Calculated properties

At the r²SCAN+rVV10 level, tetrakis(dimethylamido)hafnium adsorbed on a full inhibitor layer of butylphosphonic acid (bound by BuPO3H2 + OH* → PC4H10O3* + H2O; 5.4 per nm²) on a-Al2O3 with a surface OH coverage of 7.2 per nm² (1.11 nm² cell) (remark: one patch of a glass that a learned potential made; the reference layer relaxed to a lower form; the slab has a lower form) shows a shortest Hf–H distance between the molecule and an inhibitor (Hf in the molecule, H in the inhibitor) of 2.97 Å, a Δz of the precursor's Hf from the undisturbed layer's top heavy atom, positive above it of 1.3 Å and a net Bader charge of the adsorbed molecule of 0.02 e.
According to vdW-DF2, Br atom adsorbed on bare RuAl(110) (coverage 1.00 per nm²) (remark: the same calculation in r2SCAN+rVV10 missed its lab check) has an adsorption energy E_ads (negative = exothermic) of -2.84 eV and an adsorption energy referenced to half a gas-phase Br2 molecule of -1.79 eV.
At the r2SCAN level, an O atom (bonded to 1 In and 3 Zn; 2.78 Å from the defect) at an O vacancy holding two H (charge 0; as two H on metals; the missing O was bonded to 3 In and 1 Zn; nearest metals Zn at 2.1 Å, In at 2.2 Å, In at 2.3 Å, In at 2.5 Å and Zn at 3.1 Å) in amorphous 4:2:3 indium-gallium-zinc oxide (remark: not checked against measurements; a learned potential made the glass; with the core hole its sign may differ) shows an initial-state O 1s core-level binding energy shift relative to the O average in the defect-free film of -0.37 eV and an initial-state oxygen 1s core-electron binding energy minus that of the same atom without the defect of 0.17 eV.
At the rev-vdW-DF2 level, Ru(Me-amd)(CO) adsorbed on Ru(0001) precovered with 9.8 O per nm² (1.02 nm² cell, Me-amd: N,N'-dimethylacetamidinate) (remark: this method missed its lab check on clean surfaces; it binds differently on the clean surface) shows a ΔΔE_ads vs. clean surface (positive = weaker binding) of 1.49 eV.